Calculated properties

PBE gives the (211) tetragonal Th2Hg surface (space group I4/mcm, #140) a surface energy σ of 0.98 J/m2. r2SCAN+rVV10 gives the (111) surface of Pb3Bi (space group Pm-3m) a surface energy σ of 0.46 J/m2. r2SCAN predicts that the (112) surface of CaPdSi3 (space group I4mm) has a surface energy σ of 0.95 J/m2. r2SCAN+rVV10 gives the (110) half-Heusler YPdSb surface (space group F-43m, #216) a surface energy σ of 1.44 J/m2. PBE predicts that the (100) surface of Sc (space group Fm-3m) has a surface energy σ of 1.14 J/m2. r2SCAN predicts that the (010) orthorhombic LaOs2RhB2 surface (space group Cmmm, #65) has a surface energy σ of 1.93 J/m2. r2SCAN+rVV10 gives the (01-12) surface of ThCu2As2 (space group P-3m1) a surface energy σ of 0.88 J/m2. r2SCAN+rVV10 gives the (001) tetragonal SrTh4N5 surface (space group P4/nmm, #129) a surface energy σ of 0.58 J/m2. r2SCAN predicts that the (331) surface of Y2NiIr (space group Fm-3m) (no spin) has a surface energy σ of 1.38 J/m2. r2SCAN predicts that the (111) tetragonal AcPt2Si2 surface (space group P4/nmm, #129) has a surface energy σ of 1.15 J/m2. r2SCAN gives the (013) orthorhombic Ir2GaB surface (space group Amm2, #38) a surface energy σ of 0.92 J/m2. PBE predicts that the (211) B2 PdCu surface has a surface energy σ of 1.57 J/m2. r2SCAN predicts that the (112) orthorhombic Rh2Si surface (space group Pnma, #62) has a surface energy σ of 2.07 J/m2. PBE predicts that the (211) cubic BaSn3 surface (space group Pm-3m, #221) (remark: perhaps lowered by a distortion) has a surface energy σ of 0.28 J/m2. r2SCAN gives the (201) α-BaAl2Ge2 surface a surface energy σ of 0.78 J/m2. r2SCAN+rVV10 predicts that the (110) surface of Tl2PdSe2 (space group Cmmm) has a surface energy σ of 0.35 J/m2. r2SCAN gives the (112) surface of LuBe2B2C (space group I4/mmm) a surface energy σ of 1.10 J/m2. PBE predicts that the (210) surface of B2 RhAl (space group Pm-3m) has a surface energy σ of 2.13 J/m2. r2SCAN predicts that the (102) surface of TiP2 (space group Pnma) has a surface energy σ of 1.25 J/m2. r2SCAN predicts that the (001) monoclinic Ba2Pd6Sb surface (space group C2/m, #12) has a surface energy σ of 0.71 J/m2. r2SCAN predicts that the (20-21) hexagonal RbAu5 surface (space group P6/mmm, #191) has a surface energy σ of 0.69 J/m2. r2SCAN predicts that the (111) cubic BaPaIr2 surface (space group Fm-3m, #225) (remark: perhaps lowered by a distortion) has a surface energy σ of 0.25 J/m2. PBE predicts that the (331) surface of Au (space group Fm-3m) has a surface energy σ of 0.82 J/m2. Experimentally, Au (Fm-3m) has a mean surface energy of 1.4 J/m² (solid-vapor). r2SCAN+rVV10 gives the (001) orthorhombic Ba3Al2Si2 surface (space group Immm, #71) a surface energy σ of 0.42 J/m2.